Simulation summary

GGA-PBEsol run on C54 titanium digermanide (Fddd, orthorhombic), -1% biaxial strain parallel to (001) finished: electronic density of states near the Fermi level (within about 0.2 eV) = 0.364 states/eV per atom, strain-induced change in total energy = 2.496 meV atom⁻¹, average in-plane stress (σxx + σyy)/2 (tensile > 0) = -2.602 GPa
PET-MAD-S 1.6+D3(BJ) (machine-learned potential) run on potassium magnesium antimonide KMg₄Sb₃ (P4/mmm, tetragonal) finished: elastic tensor component C44 = 5.84 GPa, ν_VRH = 0.265
r2SCAN+SOC run on Ti₅Ru intermetallic (P4/mmm, tetragonal) finished: average volume per atom = 16.3 A^3/atom
DFT-LDA run on TaFeIrAl intermetallic (F-43m, cubic) (remark: without LO-TO splitting) finished: maximum zone-center phonon frequency (no LO-TO splitting) = 309 1/cm